DFT results

Q: What does r2SCAN meta-GGA give for tetragonal Ag4PdF5 (space group I4/m, no. 87)?
A: The ΔEf is -1.12 eV/atom.

Task: estimate the r2SCAN meta-GGA result for monoclinic Ti8VBi2 (space group C2/m, no. 12).
Answer: ΔEf -0.06 eV/atom

Q: What does r2SCAN+U give for orthorhombic KNiVO4·H2O (space group Pmn21, no. 31)?
A: The ΔEf is -1.79 eV/atom.

Task: estimate the r2SCAN meta-GGA result for MnRh6Sn (space group P4/mmm).
Answer: ΔEf -0.23 eV/atom

Task: estimate the r2SCAN meta-GGA result for tetragonal TiCoIn5 (space group P4/mmm, no. 123).
Answer: ΔEf -0.05 eV/atom

Q: What does r2SCAN meta-GGA give for rhombohedral Sc2MgHf (space group R-3m, no. 166)?
A: The ΔEf is 0.03 eV/atom.

Task: estimate the r2SCAN+U result for monoclinic TlFeCr2O8 (space group C2/m, no. 12).
Answer: ΔEf -1.62 eV/atom

Task: estimate the r2SCAN+rVV10 result for triclinic C14H14BrN (space group P-1, no. 2).
Answer: ΔEf 0.00 eV/atom